Calculated properties

r2SCAN meta-GGA run on SrIn2F6 (space group C2/c) finished: quadrupole coupling size (In) = 384 MHz, highest NQR line (In) = 62.4 MHz
r2SCAN meta-GGA run on NbRhO4 (space group P2/c) finished: electron density of states mass = 0.98 m_e, effective density of conduction states at 300 K = 2.4e+19 per cm³, distance to the next conduction band = 0.16 eV, hole mass = 1.7 m_e, hole density of states mass = 2.5 m_e, effective density of valence states at 300 K = 9.8e+19 per cm³
r2SCAN+rVV10 run on C10H14B2CdCl4N2O4 (space group P-1) finished: electrons per atom (filled shells, N 2p) = 3.5, band centre from the valence band top (filled shells, N 2p) = -7.18 eV, electrons per atom (filled shells, H 1s) = 0.6, band centre from the valence band top (filled shells, H 1s) = -6.65 eV, electrons per atom (filled shells, Cd 4d) = 10, band centre from the valence band top (filled shells, Cd 4d) = -6.30 eV
HSE06 hybrid DFT run on alpha-PbNiSe2O6 finished: computed least direct gap = 4.55 eV, computed band gap with spin-orbit coupling = 4.10 eV
r2SCAN meta-GGA run on Ru6CaP4 (space group P-6m2) finished: states at the Fermi level = 0.40 per eV per atom
r2SCAN meta-GGA run on Ba2Zn4In3Ga (space group P-4m2) finished: colour CIELAB (L*) = 78, colour CIELAB (a*) = 2, colour CIELAB (b*) = 0.00, colour CIELAB (C*) = 2
r2SCAN+rVV10 run on Mg2Sr2Sb3 (space group C2/m) finished: shear modulus = 26.0 GPa, Young's modulus = 64.2 GPa, Poisson ratio = 0.23, density = 4.49 g/cm³, hydrostatic bulk modulus = 39.9 GPa, universal anisotropy index = 0.26
r2SCAN+rVV10 run on EuLiFr2I6 (space group Fm-3m) finished: computed band gap = 0.0 eV